We ran r2SCAN+U on RhCoAgF₆ (space group No. 149) and found that its band gap pressure coefficient is -68.0 meV/GPa, its computed band gap volume deformation potential is 3.41 eV, its computed a_V (lowest direct gap) is 3.79 eV, its d(log moment)/d(log volume) is 0.00 and its bulk modulus (K) is 50.1 GPa.
When Ca3LaSn12 (space group P4/mmm) is calculated with DFT-r2SCAN, the Fermi-level DOS including spin-orbit effects is 0.41 per eV per atom.
We ran DFT-r2SCAN on ZnPdCa (space group No. 12) and found that its nearest-neighbour Pd–Zn distance is 2.55 Å and its nearest-neighbour Ca–Pd distance is 3.03 Å.
When C₁₄H₁₂O₄ (space group No. 2) is calculated with r2SCAN+rVV10, the electron effective mass is 3.50 m0.
We ran DFT-r2SCAN on Ag₂CaSbS₄ (space group No. 119) and found that its mean Bader effective charge Q_B of Ag is 0.51 e, its mean Bader effective charge Q_B of Ca is 1.51 e, its mean Bader effective charge Q_B of Sb is 1.33 e and its mean Bader effective charge Q_B of S is -0.96 e.
We ran r2SCAN+U on IrNiCu₂O₆ (space group No. 1) and found that its ⟨V_Bader⟩(Cu) is 8.8 Å^3, its ⟨V_Bader⟩(Ni) is 8.7 Å^3, its ⟨V_Bader⟩(Ir) is 10.7 Å^3 and its ⟨V_Bader⟩(O) is 10.9 Å^3.
We ran DFT-r2SCAN on Sn₃CaBa (space group No. 131) and found that its number of electrons in occupied 5p states per Ba atom is 6.0, its barycentre of the filled part of the Ba 5p band referenced to the Fermi energy is -14.04 eV, its number of electrons in occupied 5s states per Sn atom is 1.6, its barycentre of the filled part of the Sn 5s band referenced to the Fermi energy is -7.04 eV, its number of electrons in occupied 5p states per Sn atom is 3.2 and its barycentre of the filled part of the Sn 5p band referenced to the Fermi energy is -2.04 eV.
We ran DFT-r2SCAN on Co₂La₈Ca (space group No. 12) and found that its ρλ figure of merit along the worst transport axis is 34.5 ×10⁻¹⁶ Ω m².
When Pu₂CuAgO₈ (space group No. 2) is calculated with DFT-r2SCAN, the nearest-neighbour Pu–O distance is 1.87 Å, the nearest-neighbour Cu–O distance is 1.92 Å and the nearest-neighbour Ag–O distance is 2.03 Å.
We ran DFT-r2SCAN on ZnNi₂FeC (space group No. 123) and found that its D(E_F) is 0.35 per eV per atom.
When Ce7BBr12 (space group R-3) is calculated with r2SCAN+U, the c-axis hole effective mass is 1.3 m0.
We ran r2SCAN+rVV10 on SnIn₂Se (space group No. 122) and found that its perceptual lightness L* is 69, its a* is 3, its CIELAB b* (+ yellow, − blue) is 2 and its CIELAB chroma is 4.